Simulation summary

La₃YLu₄O₁₂ (Pm)
functional: DFT (r2SCAN)
hole mass (harmonic mean over directions): 1.151 m_e

HgZnCd2S4 (Amm2)
functional: DFT-PBEsol
hole mass (harmonic mean over directions): 0.231 m_e
shear modulus (Hill average): 19.61 GPa
Young's modulus (Hill average): 53.38 GPa
highest zone-centre vibration of the computed cell: 307.8 cm⁻¹
energy of mixing from HgZn3S4 and HgCd3S4 in the Amm2 structure: 12.58 meV/atom
Poisson's ratio (Hill average): 0.361